Computed values

We ran r2SCAN on Ti3Re2Pt (P4/mmm) and found that its net moment is 0.0 μB/atom.